When ScPb2TaO6 (Amm2) is calculated with DFT-PBEsol, the shear sound speed (polycrystalline) is 2.426 km s⁻¹ and the Debye temperature from elastic constants is 338.3 K.
We ran PET-OMAD-S (machine-learned potential) on Ba3SrMg4 (Im-3m) and found that its shear sound speed (polycrystalline) is 1.738 km s⁻¹ and its Debye temperature from elastic constants is 170.9 K.
When tetragonal ordered AlAs0.8Sb0.2 (I-4) is calculated with DFT-PBEsol, the shear sound speed (polycrystalline) is 3.098 km s⁻¹ and the Debye temperature from elastic constants is 355.9 K.
When monoclinic PdTeSe4 (P2/m) is calculated with DFT-PBEsol, the shear sound speed (polycrystalline) is 1.772 km s⁻¹ and the Debye temperature from elastic constants is 209.4 K.
When trigonal In3GaAl2N6 (P3m1) is calculated with optPBE-vdW, the shear sound speed (polycrystalline) is 3.558 km s⁻¹ and the Debye temperature from elastic constants is 495.4 K.
When monoclinic Mg4ZnCdS6 (C2/m) is calculated with DFT-HSE06, the shear sound speed (polycrystalline) is 3.588 km s⁻¹ and the Debye temperature from elastic constants is 454.5 K.
When orthorhombic ordered Mg0.5Zn0.5SnO3 (Imm2) is calculated with B3LYP, the shear sound speed (polycrystalline) is 2.629 km s⁻¹ and the Debye temperature from elastic constants is 341.2 K.
We ran DFT-PBEsol on monoclinic K2ThSnSeS3 (Pm) and found that its shear sound speed (polycrystalline) is 2.213 km s⁻¹ and its Debye temperature from elastic constants is 241.0 K.
When tetragonal ordered Ba0.5Ca0.5MoO4 (I-4) is calculated with DFT-r2SCAN, the shear sound speed (polycrystalline) is 2.536 km s⁻¹ and the Debye temperature from elastic constants is 343.5 K.
When AgTaWMo (Pmmm) is calculated with DFT-HSE06, the shear sound speed (polycrystalline) is 2.042 km s⁻¹ and the Debye temperature from elastic constants is 269.8 K.
When trigonal Fe2Co3Si (P-3m1) is calculated with DFT-PBEsol, the shear sound speed (polycrystalline) is 3.368 km s⁻¹ and the Debye temperature from elastic constants is 508.4 K.
We ran DFT-PBEsol on trigonal In5GaP6 (P31m) and found that its shear sound speed (polycrystalline) is 2.700 km s⁻¹ and its Debye temperature from elastic constants is 309.0 K.
We ran SevenNet-l3i5 (machine-learned potential) on monoclinic ordered Y2Se1.5S0.5Te (C2) and found that its shear sound speed (polycrystalline) is 1.995 km s⁻¹ and its Debye temperature from elastic constants is 208.5 K.
When rhombohedral BaCaBiSbO6 (R3) is calculated with MACE-MPA-0 (machine-learned potential), the shear sound speed (polycrystalline) is 2.861 km s⁻¹ and the Debye temperature from elastic constants is 381.6 K.
When tetragonal ordered Sc2TiMg0.5Zn0.5N (I4/mmm) is calculated with DFT-PBEsol, the shear sound speed (polycrystalline) is 4.660 km s⁻¹ and the Debye temperature from elastic constants is 608.6 K.
We ran MACE-MPA-0 (machine-learned potential) on Ba3SrPt4Ni4 (Pmm2) and found that its shear sound speed (polycrystalline) is 1.691 km s⁻¹ and its Debye temperature from elastic constants is 207.8 K.